Calculated properties

- scandium indium aluminum nitride (Sc3InAl2N6) (C2/m, #12), neutral In antisite on the Sc site (InSc) (site 2 of 2), relative to the pure elements, supercell of 36 atoms: AM05 (remark: doubtful: it includes the strain energy of another functional's geometry) formation energy 4.66 eV